Simulation summary

near-interface N_O in an a-SiO2/a-InGaZnO4 stack (interface 1, depth 2.5 Å into a-InGaZnO4, CN(Ga) = 1, CN(In) = 1, CN(Zn) = 1) was studied in HISS (remark: one site in one model; includes a wider rearrangement of the stack; not converged with the cell's size; the same calculation in HSE06 missed its lab check), where its effective electron correlation energy, U_eff, of the defect in charge state +1 equals -1.20 eV and its effective electron correlation energy, U_eff, of the defect in charge state 0 equals 0.46 eV.
V_C near the polar-face nitrided SiO2–4H-SiC interface (0.8 Å into the 4H-SiC from interface 2, the C face, (000-1), of 4H-SiC against nitrided SiO2, at a site bonded to 1 O + 3 Si) was studied in TASK (remark: one site in one model; the same calculation in HSE06 missed its lab check), where its effective electron correlation energy, U_eff, of the defect in charge state 0 equals 2.77 eV and its effective electron correlation energy, U_eff, of the defect in charge state -1 equals -0.12 eV.
Within TASK, In on P's site near the interface of pseudomorphic In0.5Ga0.5As on InP(001) (8.1 Å into the InP from interface 1, at a site bonded to 4 In) (remark: one site in one model; not converged with the cell's size; the same calculation in HSE06 missed its lab check) is found to have an effective electron correlation energy, U_eff, of the defect in charge state +1 of 0.53 eV.
a Ga dangling bond (backed by three N) near the interface of Si3N4 on GaN(1-100) (0.6 Å into the GaN from interface 1) was studied in HISS (remark: one site in one model; the same calculation in HSE06 failed its lab check on Si and SiC), where its effective electron correlation energy, U_eff, of the defect in charge state 0 equals 0.72 eV.